Computed values

Q: What does DFT (r2SCAN) give for an In atom (bonded to 5 O; 3.95 Å from the defect) at interstitial H (charge -1; as a hydroxyl; nearest metals Zn at 2.6 Å, Ga at 2.6 Å, In at 2.8 Å, Ga at 2.9 Å and Zn at 3.3 Å) in non-crystalline In–Ga–Zn oxide with [In]:[Ga]:[Zn] = 3:2:1 (remark: such values missed their lab check, which had only other elements; a learned potential made the glass; metals trap two of the electrons, and in HSE06 such forms are almost never as stable as charge +1; includes a lasting rearrangement of the glass)?
A: The quadrupole coupling C_Q of ¹¹⁵In is 217 MHz and the field-gradient asymmetry η is 0.81.

Q: What does ωB97M(2)//PBE0-D3(BJ) give for the gas-phase reaction Y(OEt)3 → YH(OEt)2 + MeCHO (remark: not checked against measurements; the saddle lies below the separated products)?
A: The activation enthalpy at 298 K (one step) is 144.6 kJ/mol.

Q: What does HSE06 ΔSCF on r²SCAN+rVV10 geometries give for a surface O atom (bonded to 3 Sn; 2.6 Å below the surface's top heavy atom; one of 6 alike) of bare rutile SnO2(110) (remark: its lab check passed, but had no case like this)?
A: The core-level O 1s binding energy (from the vacuum level, calibrated to one measured line) is 536.45 eV and the core-level O 1s binding-energy shift (relative to the substrate's own line) is -0.55 eV.

Q: What does HSE06 on r²SCAN geometries give for an In atom (bonded to 6 O at 2.09 to 2.31 Å) in amorphous In-Zn mixed oxide with a molar In-to-Zn ratio of 1:1 (quenched sample no. 3, free of defects) (remark: such values missed their lab check, which had only other elements; a learned potential made the glass)?
A: The quadrupole coupling C_Q of ¹¹⁵In is 228 MHz.

Q: What does optB88-vdW on rev-vdW-DF2 geometries give for an ordered monolayer of the amine C8H19N (R-NH2 → RNH2*, R = octyl) on clean ($\bar{1}$11) surface of monoclinic ZrO$_{2}$ (surface density 4.51 molecules per nm², 2 in each cell) (remark: not checked against measurements)?
A: The reaction energy per molecule (from the uncoated surface and the gas, negative if favourable) is -1.86 eV.

Task: estimate the HSE06-D3//r²SCAN+rVV10 result for ZnEt2 adsorbed on hydroxylated β-Ga2O3(010), with 5.8 terminal OH and 5.8 bridging OH per nm² (0.73 intact molecules per nm²) (remark: not checked against measurements).
Answer: adsorption energy (negative if bound) -0.92 eV

Task: estimate the hybrid DFT (HSE06) result for polar orthorhombic (Pca21) HfO2 with Y on 12.5% of the cation sites and compensating vacancies on 3.12% of the O sites (stress-free, one quasi-random Hf28Y4O62 cell) (remark: not checked against measurements).
Answer: mean optical permittivity 4.28

Q: What does HSE06 + Boltzmann transport with a constant mean free path give for B2 CaCd (r2SCAN-relaxed structure) (remark: the same calculation in r2SCAN missed its lab check)?
A: The ordinary weak-field Hall coefficient at 295 K (negative if electron-like) is 0.383 ×10⁻¹⁰ m³/C.

Task: estimate the r²SCAN+rVV10 result for the tetragonal (P42/nmc) phase of ZrO$_{2}$ doped with Lu on 6.25% of cation sites, with 1.56% of the O sites vacant for charge compensation (in-plane lattice fixed to the polar phase's (001) plane at -2% biaxial strain, most stable orientation of this phase, one Zr$_{30}$Lu$_{2}$O$_{63}$ special quasirandom structure).
Answer: mean Born effective charge of Lu 3.97 e, mean Born effective charge of Zr 5.44 e and mean Born effective charge of O -2.72 e

Task: estimate the r²SCAN+rVV10 result for a substrate-free film of 10 cation layers cut parallel to (11$\bar{2}$0) from a wurtzite-type GaN crystal (P63mc) (after adsorption of 3 HF per 29 Å² on each of the two surfaces) (remark: not checked against measurements; some molecules are loosely bound and turn easily; sensitive to the arrangement of H).
Answer: effective coordination number in cation layer 1 (counted from the face with the higher vacuum level) 4.0, effective coordination number in cation layer 2 (counted from the face with the higher vacuum level) 4.0, effective coordination number in cation layer 3 (counted from the face with the higher vacuum level) 4.0, effective coordination number in cation layer 4 (counted from the face with the higher vacuum level) 4.0, effective coordination number in cation layer 5 (counted from the face with the higher vacuum level) 4.0 and effective coordination number in cation layer 6 (counted from the face with the higher vacuum level) 4.0

Task: estimate the hybrid DFT (HSE06) result for Cu on C's site in 3C-SiC [F-43m] (charge +3, Cu relaxed off the site, like an interstitial beside a vacancy) (remark: from a small supercell, whose images affect the defect strongly).
Answer: distance from Cu to C (the 3 nearest C among the neighbors of Cu and of its starting site) 2.12 Å, stretching force constant between Cu and C (the 3 nearest C among the neighbors of Cu and of its starting site) 4.1 eV/Å², distance from Cu to Si (the 3 nearest Si among the neighbors of Cu and of its starting site) 2.19 Å, stretching force constant between Cu and Si (the 3 nearest Si among the neighbors of Cu and of its starting site) 8.6 eV/Å², distance from Cu to Si (the 4th nearest Si among the neighbors of Cu and of its starting site) 3.40 Å and stretching force constant between Cu and Si (the 4th nearest Si among the neighbors of Cu and of its starting site) -0.6 eV/Å²

Q: What does DFT (r2SCAN) give for an O atom (bonded to 2 Ga and 2 Zn; 3.14 Å from the defect) at an O vacancy holding one H (charge +1; as H on metal; the missing O was bonded to 2 Ga and 1 Zn; nearest metals Ga at 1.8 Å, Zn at 1.9 Å, Ga at 2.6 Å, Ga at 2.7 Å and Ga at 3.7 Å) in amorphous In-Ga-Zn oxide (In:Ga:Zn = 2:1:1) (remark: not checked against measurements; a learned potential made the glass; without the cell's charged background, about 0.2 eV higher per unit of positive charge; with the core hole its sign may differ)?
A: The initial-state O 1s binding-energy shift (relative to its element's mean in the defect-free film) is 0.43 eV and the initial-state O 1s binding-energy shift (relative to the same atom without the defect) is -0.06 eV.

Task: estimate the DFT (r2SCAN) result for a carbon atom occupying a nitrogen lattice site in zinc-blende BN (lowest-energy configuration for each charge state) (remark: not checked against measurements).
Answer: relaxation volume (charge -1, Fermi level at the valence band top) 2.2 Å³, relaxation volume (charge -1, Fermi level at the conduction band bottom) 1.6 Å³, slope of the formation energy with tensile biaxial strain in the (001) plane (charge -1, Fermi level at the valence band top) -83 meV/% and slope of the formation energy with tensile strain under uniaxial stress along [110] (charge -1, Fermi level at the valence band top) -42 meV/%

Q: What does r²SCAN+rVV10 give for Ge(100)-p(2×2) + 12.5 N/nm², adsorbed on the bare buckled-dimer surface (1.28 nm² slab cell) (remark: a rebuilt layer, which a real surface needn't reach)?
A: The mean Bader charge (added N bonded to 3 Ge) is -1.55 e and the mean N-Ge bond length (added N bonded to 3 Ge) is 1.905 Å.

Q: What does DD-r²SCAN give for an aluminum atom occupying a germanium lattice site in alpha-quartz GeO$_{2}$ [P3$_{1}$21] (lowest-energy configuration for each charge state) (remark: not checked against measurements)?
A: The transition level above valence band (0/-1) is 2.76 eV, the pressure coefficient of the transition level's height above the valence band (0/-1) is -7 meV/GPa and the pressure coefficient of the transition level's depth below the conduction band (0/-1) is 55 meV/GPa.

Q: What does PBE0-D3(BJ) give for the gas-phase reaction InH2(NH2) → InH(NH2) + H?
A: The In-H distance to the leaving ligand in the reactant is 1.713 Å, the total Wiberg-Mayer bond order to the leaving ligand is 0.93, the relaxed force constant of the bond that breaks is 196 N/m, the Bader charge on the leaving ligand in the reactant is -0.35 e and the electronic dissociation energy to unrelaxed fragments is 306 kJ/mol.

Task: estimate the DFT (r2SCAN) result for an In atom (bonded to 4 O and 1 H; to 5 O without the defect; 2.05 Å from the defect) at an O vacancy holding two H (charge +2; as one H on metal and a hydroxyl; the missing O was bonded to 3 In and 1 Zn; nearest metals Zn at 1.9 Å, In at 2.0 Å, In at 2.3 Å, In at 2.9 Å and Zn at 3.7 Å) in non-crystalline In–Ga–Zn oxide with [In]:[Ga]:[Zn] = 1:1:2 (remark: not checked against measurements; a learned potential made the glass; without the cell's charged background, about 0.2 eV higher per unit of positive charge; with the core hole its sign may differ).
Answer: initial-state In 1s binding-energy shift (relative to its element's mean in the defect-free film) 0.79 eV and initial-state In 1s binding-energy shift (relative to the same atom without the defect) 0.57 eV

Q: What does PBE0-D3(BJ)/SMD//B3LYP-D4 with no outer waters give for the aqueous conversion of [MoOF(OH)2(H2O)2] (distorted octahedral, doublet) to [MoOF(OH)2(H2O)] (trigonal bipyramidal, doublet) (water gained or lost referenced to the liquid) (remark: not checked against measurements)?
A: The standard Gibbs energy change at 25 °C is 3.2 kJ/mol.

Task: estimate the a collision-limit estimate on r²SCAN-D4//PBE0-D3(BJ) result for the gas-phase reaction B(NMe2)2(OiPr) → B(NMe2)(OiPr) + NMe2 (remark: not checked against measurements).
Answer: log10 of an upper bound on the high-pressure rate constant in s⁻¹ (200 °C) -24.6, log10 of an upper bound on the high-pressure rate constant in s⁻¹ (300 °C) -16.7 and log10 of an upper bound on the high-pressure rate constant in s⁻¹ (400 °C) -11.1

Q: What does r²SCAN ΔSCF on r²SCAN+rVV10 geometries give for a C atom (in C6H10; bonded to 2 C, and to Si of the surface) of reacted 3-hexyne (turned into C7H13 (with CH3 from the slab, on Si)) on amorphous SiO2 with 4.1 Si-CH3 per nm² (coverage 0.69 per nm²) (remark: not checked against measurements; one small patch, and a learned potential made the glass; other products may be lower)?
A: The core-level C 1s binding-energy shift (relative to C bonded to 2 C in gaseous hexyne) is -1.24 eV, the initial-state part of the C 1s shift (relative to C bonded to 2 C in gaseous hexyne) is 0.07 eV and the final-state (screening) part of the C 1s shift (relative to C bonded to 2 C in gaseous hexyne) is -1.31 eV.

Q: What does HSE06 on r²SCAN geometries give for an In atom (neighbours O at 1.99, 2.04, 2.06 and 2.14 Å; nearest metal Zn at 3.09 Å; 2.47 Å from the defect) at an O vacancy (charge +2; the missing O was bonded to 2 In and 1 Ga; nearest metals In at 2.3 Å, In at 2.5 Å, Ga at 3.0 Å, In at 3.2 Å and Ga at 3.4 Å) in amorphous InGaZnO$_{4}$ (remark: such values missed their lab check, which had only other elements; a learned potential made the glass)?
A: The quadrupole coupling C_Q of ¹¹⁵In is 346 MHz and the field-gradient asymmetry η is 0.69.

Task: estimate the optB88-vdW on rev-vdW-DF2 geometries result for an ordered monolayer of the phosphonic acid C18H39O3P (R-PO(OH)2 → RPO3H* + ½ H2, R = octadecyl) on bare Cu(100) substrate (surface density 5.26 molecules per nm², 2 in each cell) (remark: this kind of calculation missed its lab check; such changes were mostly too negative; noisy by about 0.05 eV; a proton has passed between the heads, so the equation gives their average form).
Answer: change in work function on coating -0.85 eV

Task: estimate the LAK result for YAlSi [Cmcm] (r2SCAN structure, axes a < c < b).
Answer: mean Fermi velocity 7.68 ×10⁵ m/s

Task: estimate the ωB97X-D3(BJ) result for gaseous [CuBr]2 (name: copper monobromide dimer).
Answer: harmonic wavenumber (mode 1 of 6 in ascending order) 68 cm-1, harmonic wavenumber (mode 2 of 6 in ascending order) 136 cm-1, harmonic wavenumber (mode 3 of 6 in ascending order) 149 cm-1, harmonic wavenumber (mode 4 of 6 in ascending order) 189 cm-1, harmonic wavenumber (mode 5 of 6 in ascending order) 252 cm-1 and harmonic wavenumber (mode 6 of 6 in ascending order) 259 cm-1